Simulation summary

Within AM05, the (100) surface of TiW4 (C2/m) (6.5 Å film) (remark: doubtful: it includes the strain energy of another functional's geometry) is found to have a surface energy per unit area of 3.88 J/m^2.
Within PBEsol, Ga substituting for Si (next to 3 Si and 1 Sn) in Si2GeSn (P3m1) (25% Ga) is found to have a mean density of states in a window of roughly ±0.4 eV centred on E_F of 0.226 states/eV per atom.
Within PBEsol, the neutral Zn(Be) defect (site 2 of 2) in ordered BeZn0.5Cd1.5Te3 (#1) (supercell size: 36 atoms) is found to have an average outward displacement of the defect's nearest neighbors of 0.152 Å and a largest atomic shift in the host crystal of 0.162 Å.
The (0001) surface plane of Nb3Te4 (#176) (t_film = 9.0 Å) was studied in PW91 (remark: doubtful: it includes the strain energy of another functional's geometry), where its surface energy per unit area equals 0.88 J/m^2.
Within PBEsol, the neutral V(Li) defect (6-fold site) in α-Li3N (supercell size: 32 atoms) (remark: doubtful) is found to have a total spin moment per cell of 0.943 μ_B.
The (010) surface of SnSiO4 (Cmmm) (6.4 Å film) was studied in PBEsol, where its electron affinity equals 5.89 eV.
Within MACE-MPA-0 (machine-learned potential), CdZnSnO4 (Pmma) is found to have an atomic volume of 13.4 Å³ per atom.
Within r2SCAN, Au2Bi (Fd-3m) (remark: doubtful) is found to have a mean density of states in a window of roughly ±0.4 eV centred on E_F of 0.214 states/eV per atom.